First-principles data

According to scalar-relativistic r2SCAN, a pair of neutral Ge and Hg atoms in vacuum (lowest electronic state found, the interaction energy over the bare nuclei's repulsion) (remark: not checked against measurements) has a screening function (0.8 Å apart) of 0.0118, a screening function (0.9 Å apart) of 0.00829, a screening function (1 Å apart) of 0.00580, a screening function (1.1 Å apart) of 0.00400, a screening function (1.2 Å apart) of 0.00275 and a screening function (1.3 Å apart) of 0.00189.
According to r2SCAN-D4//ωB97X-D3(BJ), the gas-phase dissociative ionization e⁻ + Ge(OH)(dmap) → Ge(dmap) + OH⁺ + 2 e⁻ (dmap: 1-dimethylamino-2-propoxo) (remark: not checked against measurements) has a thermochemical threshold energy at 0 K of 17.27 eV.